DFT-r2SCAN run on LiScMgPt (space group F-43m) finished: bare plasma frequency ω_pl = 3.89 eV, RMS Fermi velocity = 3.20 ×10⁵ m/s, ρ·λ = 12.1 ×10⁻¹⁶ Ω m²
DFT-r2SCAN run on Nb₈Ni₂PdSb₄ (space group I4̄2m) finished: shortest Ni–Ni distance = 2.45 Å, minimum Nb–Ni interatomic distance = 2.61 Å, minimum Pd–Sb interatomic distance = 2.63 Å
r2SCAN+U+rVV10 run on Rb₂MnI₂Cl₄ (space group I4/mmm) finished: Cl 3p orbital occupancy per atom = 5.5, occupied Cl 3p band center relative to the valence band maximum = -2.81 eV
r2SCAN+rVV10 run on K₂PdBr₂Cl₂ (space group Cmmm) finished: average volume per atom = 29.9 Å3/atom